Calculated properties

Crystal; Symmetry; System; Functional; Remark; Result
GaN (gallium(III) nitride); #186; decohesion at a (10-10) layer of interstitial copper atoms, wurtzite, 1.51 Cu atoms/nm² (1 per 4 primitive surface cells), charge-neutral supercell, cleaved across an interlayer spacing of 1.84 Å, both faces terminated by Ga and N; PBEsol on rescaled r²SCAN geometries; "not checked against measurements; may be of another magnetic state"; "change in the rigid work of separation per Cu atom (from the pure crystal's) -3.14 eV; peak traction (in rigid separation, estimated at r2SCAN's peak opening) 30.2 GPa; relative change in the peak traction (from the pure crystal's, estimated at r2SCAN's peak opening) -16.2 %"
Rh; Fm-3m; cleavage through a sheet of Cu on Rh sites in the (111) plane, 4.0 Cu per nm² or 1 per 4 primitive cells of the plane, neutral cell, cut between atomic planes 2.19 Å apart; r²SCAN; "not checked against measurements; r2SCAN probably overstates the clean faces' magnetism"; "change in the rigid work of separation per Cu atom (from the pure crystal's) -0.35 eV; peak traction (in rigid separation) 32.6 GPa; relative change in the peak traction (from the pure crystal's) -5.7 %"
Mo; Im-3m; cleavage through a sheet of Cu on Mo sites in the (100) plane, 2.52 Cu per nm² or 1 per 4 primitive cells of the plane, neutral cell, cut between atomic planes 1.58 Å apart; RPBE on rescaled r²SCAN geometries; "not checked against measurements; may be of another magnetic state"; "change in the rigid work of separation per Cu atom (from the pure crystal's) -2.05 eV; peak traction (in rigid separation, estimated at r2SCAN's peak opening) 33.6 GPa; relative change in the peak traction (from the pure crystal's, estimated at r2SCAN's peak opening) -9.5 %"